First-principles data

formula & space group & method & bulk elastic modulus [GPa] \\
\hline
Sc4NbV3Ir8Sb8 & #5 & r²SCAN & 161 \\
Ta2W3Sb2 & I4/mmm & r²SCAN & 86 \\
HoCu3CrTi3O12 & P1 & r2SCAN+U & 150 \\
Pb4Sn2TaAsO13 & Pmn21 & r²SCAN & 143 \\
Y5SnS4 & I4/m & r2SCAN+rVV10 & 87 \\
In4S5 & #164 & PBEsol & 30 \\
BaSrMgIrO6 & #216 & r²SCAN & 138 \\
SrPdH4 & C2/c & r2SCAN+rVV10 & 42 \\
CoBe2 & #189 & r²SCAN & 185 \\
Bi6Mo2TeO18 & #7 & r²SCAN & 52 \\
Ra3Ac(BO3)3 & #148 & r²SCAN & 59 \\
Pt3Ge2 & #63 & r²SCAN & 188 \\